Crystal; Symmetry; Functional; Cell volume per atom [Å³/atom]
triclinic In2SnS5; P1, no. 1; HSE06; 30.5
Ca2Se3; P-1; r²SCAN; 26.5